Relaxed structures from a DFT study of Hf on Al's site near the interface of amorphous HfO2 on amorphous Al2O3

They can include metastable forms and reference structures, such as a clean host or a free molecule. Learned potentials proposed many of the starting structures, and made any amorphous part.

A periodic cell (Al51Hf41O158, charge -1), relaxed in r2SCAN:
250
Lattice="11 0 0 0 11 0 0 0 23.3476" pbc="T T T"
Al 7.771 5.765 0.041
Al 3.296 7.201 0.039
O 0.751 4.557 0.144
Hf 0.034 6.593 0.245
Hf 1.179 9.543 0.344
Hf 4.689 2.328 0.435
O 2.402 0.209 0.518
O 9.667 3.114 0.508
O 3.744 5.493 0.529
O 7.106 7.294 0.658
Hf 8.169 1.862 0.815
Hf 4.503 10.037 0.992
O 10.033 8.259 1.13
Hf 8.057 8.994 1.106
O 1.718 7.638 1.189
O 4.412 7.858 1.347
O 8.592 0.004 1.475
O 7.474 4.995 1.628
O 0.98 1.98 1.66
O 6.297 9.865 1.821
O 5.05 3.784 1.937
Hf 5.352 5.856 1.869
O 4.382 1.157 1.982
O 10.194 5.678 2.019
Hf 0.051 3.801 2.156
O 0.823 9.908 2.335
O 7.008 1.761 2.544
O 3.38 9.948 2.64
Hf 2.321 0.752 2.74
O 1.636 4.442 3.027
Hf 2.884 8.002 3.099
Hf 10.639 8.357 3.131
O 8.43 9.043 3.178
O 3.883 6.28 3.317
Hf 8.414 5.251 3.398
Hf 7.346 10.924 3.412
O 9.524 3.458 3.52
O 6.574 6.455 3.527
Hf 5.293 2.633 3.627
O 1.153 7.215 3.76
O 3.485 1.83 4.106
O 9.414 6.964 4.174
O 8.997 0.568 4.417
O 1.251 0.871 4.42
O 7.072 3.924 4.356
O 4.503 4.22 4.59
Hf 2.604 5.118 4.612
Hf 7.487 7.938 4.784
O 6.365 9.716 4.758
O 6.455 1.476 5.005
O 3.248 8.521 4.962
O 10.755 9.155 4.961
Hf 8.393 2.468 5.097
Hf 10.758 0.107 5.462
O 1.875 3.469 5.515
Hf 5.712 5.526 5.634
O 7.755 5.99 5.714
O 5.779 7.544 5.901
O 4.201 0.201 6.022
O 10.03 4.977 6.004
Hf 10.593 7.13 6.015
Hf 2.663 1.608 6.064
O 1.324 5.962 6.077
Hf 4.656 9.22 6.087
O 10.268 2.039 6.227
O 8.606 8.524 6.294
O 3.803 5.833 6.446
O 1.474 10.993 6.765
O 4.368 2.757 6.94
O 8.042 3.151 6.925
Hf 0.592 4.045 6.986
Hf 5.676 1.161 7.104
O 7.76 0.782 7.156
O 0.973 8.155 7.286
O 9.966 10.524 7.346
Hf 8.435 5.064 7.431
O 6.259 4.979 7.52
Hf 2.557 6.844 7.714
Hf 7.989 9.82 7.668
O 5.91 10.1 7.733
O 1.679 2.426 7.768
O 9.779 6.746 7.805
O 3.719 8.615 7.897
Hf 9.337 1.658 8.125
Hf 0.722 9.906 8.273
O 10.022 3.747 8.377
O 1.437 5.24 8.442
O 3.896 0.712 8.608
Hf 4.865 3.979 8.601
O 6.024 2.238 8.835
O 0.101 0.847 9.197
O 4.034 5.85 9.195
O 8.12 8.6 9.196
Hf 2.235 1.589 9.533
O 8.402 5.464 9.503
Hf 4.33 9.879 9.458
O 3.112 3.494 9.737
O 2.15 10.277 9.719
Hf 9.533 7.271 9.751
O 10.954 8.763 9.899
O 2.161 7.222 9.966
O 8.923 2.188 10.094
O 5.77 8.398 10.112
Hf 9.538 4.074 10.432
Hf 2.01 5.132 10.365
O 5.721 3.938 10.541
O 5.939 10.869 10.47
O 0.585 3.619 10.625
Hf 5.643 1.817 10.777
Hf 4.473 7.032 10.769
Hf 7.438 9.579 10.94
Hf 10.156 0.607 11.034
O 10.647 5.967 10.957
O 3.775 1.388 11.134
O 3.595 8.872 11.219
Hf 1.522 8.88 11.339
O 1.33 1.342 11.437
O 8.577 7.826 11.524
O 6.071 6.208 11.854
O 8.287 0.245 11.961
O 3.235 5.852 12.005
O 8.309 4.311 12.069
Al 6.498 4.374 12.073
O 10.932 10.115 12.19
Al 0.758 2.897 12.258
Al 2.788 1.154 12.611
O 10.184 2.052 12.559
O 6.145 2.584 12.628
Al 10.882 6.162 12.723
O 1.204 7.364 12.753
O 0.666 4.605 13.019
Hf 7.486 7.028 12.98
O 6.873 9.02 12.97
O 2.18 10.46 13.131
O 2.221 2.767 13.318
Al 8.489 1.192 13.451
O 4.292 0.688 13.599
O 9.313 6.118 13.605
Al 2.821 6.628 13.595
O 6.784 4.859 13.882
Al 0.386 10.562 13.928
O 3.568 8.232 13.997
Al 5.62 1.714 14.089
Al 8.537 4.444 14.068
Al 3.6 10.058 14.215
O 6.966 0.591 14.334
O 8.663 2.708 14.418
O 9.634 0.273 14.492
O 4.471 5.96 14.491
Al 1.554 4.057 14.597
Al 6.839 9.829 14.561
O 0.852 1.149 14.893
O 6.768 7.36 14.948
O 1.998 5.81 15.003
O 0.329 9.213 14.968
Al 10.296 2.119 15.092
Al 4.892 7.641 15.082
Al 5.534 4.755 15.152
O 10.859 3.851 15.322
O 5.212 9.561 15.26
O 5.334 2.945 15.368
O 8.191 9.355 15.651
O 3.101 10.844 15.736
O 2.416 3.19 15.936
O 8.473 5.066 15.853
Al 2.21 1.35 16.005
Al 8.168 7.606 16.091
O 9.874 7.142 16.316
Al 9.266 10.712 16.262
Al 10.216 5.208 16.447
Al 0.082 8.465 16.456
O 9.855 1.474 16.654
O 4.285 7.449 16.724
Al 2.256 6.273 16.76
O 5.894 4.998 16.919
Al 4.358 10.369 16.971
Al 5.535 2.471 17.143
O 1.618 7.904 17.181
O 5.304 0.802 17.276
O 0.719 5.525 17.309
Al 7.66 4.721 17.398
O 10.382 9.863 17.42
O 7.244 2.934 17.486
O 8.017 0.156 17.603
O 7.321 7.277 17.598
O 2.503 1.579 17.717
Al 8.57 1.824 17.713
Al 2.548 3.411 17.738
O 3.194 5.199 17.827
Al 5.567 7.71 17.88
O 9.615 4.448 18.02
O 5.546 9.437 18.027
O 2.975 10.111 18.177
O 4.415 3.219 18.398
Al 4.885 5.037 18.448
Al 2.118 8.7 18.66
Al 6.891 10.368 18.689
O 1.189 3.581 18.927
Al 0.192 5.08 19.015
O 7.632 5.223 19.128
Al 10.667 10.458 19.114
Al 2.685 0.551 19.227
O 5.241 6.638 19.204
O 9.188 2.174 19.277
Al 8.005 7.066 19.326
O 0.856 0.68 19.512
O 7.66 8.984 19.523
O 9.708 6.988 19.553
O 0.627 9.052 19.565
Al 8.841 3.966 19.684
O 1.129 6.329 19.924
O 3.022 8.012 19.978
O 6.706 0.536 20.094
Al 0.991 2.343 20.179
O 2.75 2.042 20.266
O 5.359 4.489 20.276
O 9.46 10.837 20.347
Al 3.971 3.267 20.384
Al 0.022 7.642 20.44
O 3.771 10.71 20.534
Al 8.271 1.367 20.586
O 10.32 4.34 20.585
Al 2.682 6.381 20.788
O 7.862 3.148 20.948
Al 5.703 6.152 21.003
O 7.216 7.079 21
O 2.978 4.596 21.11
Al 7.237 8.812 21.221
Al 3.962 8.963 21.164
Al 5.274 0.379 21.254
O 5.061 2.307 21.423
O 5.649 9.453 21.533
Al 6.373 3.562 21.673
O 4.307 7.03 21.73
O 0.475 2.454 21.893
Al 9.562 10.647 22.094
O 0.096 8.166 22.153
O 8.49 1.029 22.318
Al 10.382 3.917 22.367
O 6.383 5.172 22.436
O 1.925 6.402 22.427
O 8.392 9.352 22.439
O 9.421 5.593 22.741
O 3.113 9.014 22.802
O 0.081 -0.001 22.867
Al 2.501 4.613 22.897
O 5.162 0.438 23.031
O 2.823 2.847 23.213
Al 1.34 1.595 23.27
O 6.621 2.765 23.3

A periodic cell (Al51Hf41O158, charge +1), relaxed in r2SCAN:
250
Lattice="11 0 0 0 11 0 0 0 23.3476" pbc="T T T"
Al 3.31 7.171 0.029
O 0.768 4.526 0.151
Hf 0.054 6.561 0.247
Hf 1.205 9.511 0.341
Hf 4.706 2.297 0.44
O 2.435 0.176 0.539
O 9.689 3.083 0.513
O 3.756 5.463 0.536
O 7.122 7.276 0.615
Hf 8.187 1.848 0.823
Hf 4.523 9.999 0.987
Hf 8.075 8.953 1.113
O 1.747 7.612 1.176
O 10.054 8.227 1.155
O 4.429 7.834 1.334
O 8.604 10.985 1.487
O 7.49 4.985 1.58
O 1.003 1.943 1.677
Hf 5.367 5.822 1.84
O 6.319 9.833 1.823
O 4.419 1.148 2.011
O 5.072 3.758 1.95
O 10.198 5.643 2.013
Hf 0.086 3.772 2.145
O 0.877 9.873 2.351
O 7.073 1.769 2.622
O 3.435 9.929 2.665
Hf 2.35 0.721 2.753
O 1.662 4.408 3.035
Hf 2.899 7.986 3.073
Hf 10.668 8.344 3.142
O 8.451 9.037 3.185
Hf 8.444 5.258 3.321
O 3.914 6.271 3.318
Hf 7.377 10.896 3.388
O 9.55 3.471 3.521
O 6.605 6.451 3.491
Hf 5.293 2.62 3.644
O 1.171 7.184 3.713
O 3.485 1.815 4.132
O 9.425 6.955 4.176
O 7.09 3.958 4.339
O 1.258 0.85 4.44
O 8.976 0.554 4.481
O 4.515 4.208 4.599
Hf 2.621 5.135 4.595
Hf 7.466 7.917 4.734
O 6.356 9.73 4.739
Hf 8.399 2.503 5.034
O 3.208 8.487 4.969
O 10.773 9.146 4.984
O 6.461 1.523 5.119
Hf 10.765 0.095 5.473
O 1.904 3.491 5.556
Hf 5.728 5.525 5.623
O 7.755 6.031 5.75
O 5.761 7.553 5.865
O 1.335 6.019 6.04
Hf 4.641 9.242 6.016
O 4.17 0.22 6.058
Hf 2.63 1.606 6.079
O 10.053 5.057 6.102
Hf 10.558 7.158 6.051
O 10.292 2.074 6.184
O 8.579 8.587 6.226
O 3.818 5.827 6.448
O 1.421 0.001 6.82
O 8.096 3.153 6.898
O 4.337 2.772 6.962
Hf 0.629 4.103 6.991
Hf 5.656 1.196 7.127
O 0.935 8.181 7.306
O 9.904 10.601 7.404
O 7.734 0.79 7.465
O 6.276 4.974 7.513
Hf 8.425 5.089 7.465
Hf 2.57 6.904 7.641
Hf 7.926 9.806 7.582
O 5.879 10.086 7.687
O 1.594 2.408 7.817
O 9.621 6.906 7.831
O 3.711 8.65 7.849
Hf 9.416 1.776 8.065
Hf 0.653 9.911 8.33
O 10.062 3.782 8.403
O 1.453 5.329 8.408
O 3.856 0.762 8.642
Hf 4.867 3.983 8.581
O 5.991 2.281 8.87
O 4.061 5.855 9.213
O 10.973 0.797 9.366
O 8.408 9.214 9.381
Hf 4.274 9.916 9.392
O 8.412 5.475 9.524
Hf 2.192 1.634 9.584
O 3.162 3.49 9.677
O 2.116 10.328 9.724
Hf 9.49 7.306 9.811
O 0.019 8.657 9.908
O 8.846 2.174 9.991
O 2.265 7.29 9.956
O 5.813 8.406 10.047
Hf 2.14 5.188 10.285
O 5.872 10.889 10.397
O 0.762 3.714 10.518
Hf 9.593 4.035 10.486
O 5.63 3.9 10.663
Hf 5.599 1.829 10.804
Hf 4.446 7.099 10.764
O 10.606 6.02 10.968
Hf 7.24 9.555 11.055
O 3.721 1.445 11.205
O 3.64 8.965 11.216
Hf 10.178 0.831 11.278
Hf 1.538 8.905 11.338
O 8.42 7.822 11.476
O 1.272 1.415 11.568
O 8.179 0.3 11.765
O 6.013 6.248 11.854
O 8.261 4.494 12.041
O 3.228 5.92 11.998
O 10.154 2.692 12.129
Al 6.494 4.444 12.061
O 10.953 10.104 12.096
Al 0.885 3.125 12.203
Al 2.75 1.193 12.695
O 6.405 2.349 12.673
Al 10.888 6.228 12.722
O 1.177 7.454 12.812
O 0.772 4.742 13.028
Hf 7.441 6.992 12.998
O 6.787 9.009 13.003
O 2.12 10.463 13.186
Al 8.128 1.341 13.3
O 2.26 2.855 13.343
O 4.25 0.674 13.643
O 9.311 6.188 13.607
Al 2.794 6.62 13.612
O 9.8 0.714 13.685
O 6.748 4.867 13.865
Al 0.326 10.665 13.862
Al 8.534 4.503 14.033
O 3.518 8.23 14.026
Al 5.593 1.643 14.17
O 8.6 2.776 14.303
Al 3.553 10.044 14.252
O 6.958 0.51 14.394
O 4.44 5.962 14.49
Al 1.554 4.077 14.642
Al 6.804 9.756 14.642
O 0.843 1.199 14.884
Al 10.222 2.106 14.904
O 6.723 7.355 14.947
O 1.994 5.828 15.05
Al 5.504 4.762 15.148
Al 4.844 7.629 15.111
O 10.814 9.645 15.216
O 5.297 2.971 15.311
O 10.806 3.846 15.257
O 5.163 9.533 15.294
O 8.204 9.271 15.619
O 8.453 5.173 15.828
O 3.009 10.785 15.764
Al 2.174 1.336 16.04
O 2.389 3.186 15.974
Al 8.185 7.467 16.06
O 9.643 1.249 16.337
O 9.935 7.134 16.27
Al 10.237 5.202 16.431
Al 9.345 10.46 16.362
Al 0.062 8.481 16.521
Al 2.271 6.267 16.8
O 4.286 7.423 16.765
O 5.9 4.957 16.909
O 5.263 0.822 17.044
Al 4.345 10.355 16.971
Al 5.516 2.483 17.089
O 1.626 7.935 17.147
O 0.723 5.518 17.323
O 7.257 2.871 17.366
Al 7.678 4.659 17.365
Al 8.514 1.677 17.592
O 7.35 7.26 17.597
O 10.356 9.729 17.643
O 8.026 10.997 17.636
O 2.492 1.554 17.744
Al 2.559 3.392 17.768
O 9.612 4.384 17.95
O 3.209 5.189 17.867
Al 5.596 7.705 17.899
O 5.563 9.443 18.047
O 2.992 10.095 18.202
O 4.431 3.189 18.384
Al 4.914 5.014 18.459
Al 2.147 8.676 18.677
Al 6.954 10.244 18.77
O 1.192 3.565 18.934
Al 0.183 5.066 19.022
O 7.653 5.149 19.094
O 9.143 2.078 19.156
O 5.314 6.61 19.216
Al 2.695 0.526 19.258
Al 8.033 6.981 19.337
Al 10.713 10.399 19.253
O 9.756 6.892 19.529
O 0.871 0.66 19.563
Al 8.853 3.864 19.617
O 7.691 8.869 19.588
O 0.707 9.009 19.669
O 1.155 6.283 19.935
O 3.086 7.948 19.946
O 6.722 0.467 20.099
Al 1.018 2.339 20.2
O 2.773 2.022 20.276
O 5.384 4.447 20.263
Al 4.003 3.232 20.391
O 9.466 10.803 20.405
Al 0.042 7.578 20.462
O 3.793 10.672 20.549
Al 8.289 1.308 20.56
O 10.314 4.249 20.551
Al 2.712 6.335 20.783
O 7.882 3.079 20.906
Al 5.72 6.098 21.012
O 3.01 4.557 21.12
O 7.276 6.974 21.05
Al 3.987 8.918 21.157
Al 5.3 0.332 21.266
Al 7.256 8.712 21.285
O 5.09 2.261 21.423
O 5.675 9.394 21.551
Al 6.406 3.502 21.665
O 4.33 6.988 21.735
O 0.499 2.429 21.912
O 0.088 8.114 22.172
Al 9.558 10.64 22.154
O 8.487 1.019 22.328
Al 10.393 3.883 22.359
O 6.373 5.106 22.441
O 1.944 6.366 22.422
O 8.411 9.322 22.468
O 9.45 5.552 22.72
O 3.123 8.983 22.788
Al 2.519 4.579 22.898
O 0.097 10.975 22.896
O 5.183 0.405 23.043
O 2.841 2.814 23.226
Al 1.363 1.564 23.284
O 6.638 2.73 23.312
Al 7.781 5.75 23.324

A periodic cell (Al51Hf41O158, net moment 1 μB), relaxed in r2SCAN:
250
Lattice="11 0 0 0 11 0 0 0 23.3476" pbc="T T T"
Al 3.315 7.172 0.017
O 0.773 4.528 0.15
Hf 0.055 6.562 0.246
Hf 1.202 9.514 0.344
Hf 4.704 2.301 0.445
O 2.43 0.176 0.536
O 9.69 3.082 0.509
O 3.76 5.46 0.52
O 7.134 7.275 0.615
Hf 8.182 1.853 0.822
Hf 4.521 10.002 0.982
O 10.056 8.224 1.149
Hf 8.075 8.957 1.111
O 1.754 7.61 1.155
O 4.433 7.832 1.324
O 8.613 10.991 1.48
O 7.49 4.964 1.566
O 1.008 1.943 1.681
Hf 5.356 5.819 1.848
O 6.323 9.841 1.801
O 4.412 1.147 2.01
O 5.065 3.758 1.958
O 10.195 5.636 2.005
Hf 0.087 3.77 2.15
O 0.87 9.858 2.349
O 7.052 1.761 2.595
O 3.428 9.926 2.652
Hf 2.356 0.726 2.766
O 1.653 4.396 3.057
Hf 2.882 7.976 3.054
Hf 10.651 8.337 3.147
O 8.447 9.03 3.178
Hf 8.433 5.24 3.309
O 3.893 6.256 3.297
Hf 7.38 10.9 3.39
O 9.554 3.458 3.515
O 6.613 6.437 3.472
Hf 5.295 2.62 3.653
O 1.154 7.171 3.681
O 3.479 1.838 4.132
O 9.403 6.933 4.175
O 7.102 3.943 4.339
O 8.988 0.555 4.466
O 1.272 0.834 4.454
O 4.526 4.212 4.618
Hf 2.622 5.129 4.616
Hf 7.446 7.899 4.725
O 6.338 9.706 4.688
O 3.171 8.487 4.936
O 10.761 9.133 4.982
O 6.482 1.496 5.092
Hf 8.411 2.499 5.05
Hf 10.769 0.08 5.482
O 1.922 3.482 5.588
Hf 5.709 5.506 5.698
O 7.725 6.026 5.794
O 5.739 7.541 5.837
O 4.179 0.215 5.983
O 1.301 6.011 6.03
Hf 4.621 9.235 5.971
Hf 2.647 1.593 6.12
O 10.029 5.026 6.106
Hf 10.522 7.14 6.058
O 10.284 2.061 6.199
O 8.561 8.568 6.217
O 3.788 5.874 6.417
O 1.411 10.99 6.833
O 8.07 3.135 6.91
O 4.369 2.755 7
Hf 0.616 4.084 7.003
Hf 5.664 1.156 7.109
O 0.897 8.175 7.309
O 9.897 10.565 7.385
O 7.744 0.755 7.454
Hf 8.415 5.071 7.493
O 6.253 4.944 7.574
Hf 2.532 6.913 7.633
Hf 7.914 9.766 7.596
O 5.872 10.06 7.608
O 1.578 2.386 7.845
O 9.613 6.88 7.833
O 3.672 8.651 7.776
Hf 9.408 1.749 8.084
O 10.052 3.761 8.408
O 1.454 5.312 8.397
Hf 0.627 9.911 8.352
O 3.808 0.697 8.522
Hf 4.927 3.887 8.712
O 6.01 2.129 8.896
O 4.085 5.776 9.257
Hf 4.245 9.871 9.343
O 10.867 0.734 9.398
O 8.4 9.148 9.377
O 8.425 5.471 9.546
Hf 2.282 1.622 9.58
O 3.167 3.471 9.716
O 2.115 10.318 9.732
Hf 9.514 7.3 9.829
O 5.768 8.303 9.825
O 2.3 7.295 9.906
O 0.046 8.648 9.931
O 8.788 2.201 9.987
Hf 2.144 5.2 10.281
O 5.859 10.752 10.29
O 0.758 3.736 10.513
Hf 9.606 4.036 10.505
O 5.749 3.747 10.662
Hf 4.488 7.06 10.767
Hf 5.919 1.659 10.859
O 10.643 6.007 10.961
Hf 7.118 9.328 11.035
O 3.929 1.393 11.165
O 3.675 8.943 11.213
Hf 10.065 0.819 11.301
Hf 1.561 8.927 11.35
O 1.376 1.428 11.5
O 8.537 7.824 11.517
O 7.979 0.483 11.76
O 5.971 6.105 11.831
O 3.19 5.929 12.001
O 10.206 2.648 12.119
Al 6.504 4.355 12.116
O 8.279 4.419 12.061
O 10.952 10.146 12.095
Al 0.932 3.105 12.172
Al 2.851 1.21 12.612
Al 10.877 6.231 12.722
O 6.389 2.424 12.791
O 1.173 7.467 12.81
O 0.758 4.725 13.03
Hf 7.334 7.073 12.954
O 6.868 9.131 13.105
O 2.139 10.482 13.158
O 2.308 2.857 13.317
Al 8.08 1.391 13.367
O 9.298 6.21 13.586
Al 2.79 6.642 13.611
O 4.272 0.682 13.662
O 9.745 0.709 13.688
Al 0.326 10.7 13.849
O 6.744 4.885 13.891
Al 8.528 4.568 14.017
O 3.519 8.255 14.037
Al 5.566 1.683 14.236
O 8.627 2.833 14.32
Al 3.549 10.069 14.253
O 6.948 0.586 14.52
O 4.427 5.987 14.499
Al 1.554 4.089 14.621
Al 6.814 9.821 14.723
O 0.828 1.232 14.855
Al 10.218 2.139 14.9
O 1.984 5.845 15.045
O 6.687 7.369 14.976
Al 4.841 7.654 15.126
Al 5.503 4.798 15.161
O 10.824 9.681 15.214
O 10.821 3.865 15.282
O 5.151 9.566 15.332
O 5.261 3.009 15.366
O 8.207 9.276 15.675
O 8.451 5.232 15.846
O 2.995 10.81 15.763
Al 2.161 1.361 16.019
O 2.384 3.203 15.962
Al 8.184 7.441 16.036
O 9.652 1.273 16.338
O 9.95 7.154 16.264
Al 10.245 5.227 16.428
Al 9.354 10.48 16.366
Al 0.065 8.505 16.509
Al 2.271 6.286 16.792
O 4.274 7.439 16.779
O 5.9 4.989 16.928
Al 4.341 10.368 16.969
O 5.251 0.84 17.085
Al 5.514 2.502 17.118
O 1.625 7.955 17.141
O 0.728 5.539 17.33
O 7.257 2.9 17.38
Al 7.678 4.696 17.376
O 8.031 0.029 17.643
Al 8.522 1.706 17.589
O 7.362 7.26 17.601
O 10.368 9.751 17.642
O 2.475 1.572 17.731
Al 2.547 3.409 17.755
O 3.204 5.201 17.859
Al 5.607 7.713 17.892
O 9.615 4.405 17.953
O 5.566 9.451 18.05
O 2.99 10.108 18.198
O 4.417 3.206 18.397
Al 4.904 5.035 18.46
Al 2.147 8.688 18.671
Al 6.956 10.26 18.762
O 1.189 3.579 18.933
Al 0.181 5.081 19.019
O 7.66 5.166 19.111
Al 2.691 0.543 19.246
O 9.152 2.094 19.157
O 5.311 6.627 19.217
Al 8.042 6.999 19.334
Al 10.716 10.412 19.254
O 9.764 6.902 19.534
O 0.87 0.674 19.561
Al 8.857 3.878 19.619
O 7.704 8.89 19.582
O 0.71 9.022 19.671
O 1.159 6.293 19.932
O 3.085 7.96 19.943
O 6.724 0.478 20.098
Al 1.016 2.353 20.198
O 2.771 2.032 20.27
O 5.384 4.461 20.259
Al 4.003 3.241 20.376
O 9.47 10.817 20.407
Al 0.05 7.589 20.462
O 3.791 10.684 20.541
Al 8.291 1.319 20.555
O 10.32 4.255 20.554
Al 2.717 6.343 20.776
O 7.881 3.087 20.901
Al 5.729 6.111 21.004
O 7.277 6.995 21.043
O 3.01 4.561 21.109
Al 3.987 8.931 21.15
Al 5.296 0.346 21.259
Al 7.259 8.731 21.276
O 5.09 2.27 21.409
O 5.674 9.406 21.543
Al 6.404 3.511 21.658
O 4.332 6.994 21.727
O 0.502 2.433 21.912
O 0.091 8.119 22.171
Al 9.555 10.652 22.156
O 8.481 1.029 22.324
Al 10.396 3.886 22.361
O 6.383 5.116 22.428
O 1.946 6.366 22.412
O 8.411 9.332 22.464
O 9.452 5.553 22.715
O 3.126 8.988 22.781
Al 2.519 4.58 22.887
O 0.094 10.98 22.897
O 5.173 0.414 23.036
O 2.843 2.816 23.221
Al 1.363 1.565 23.286
O 6.632 2.736 23.304
Al 7.785 5.749 23.325
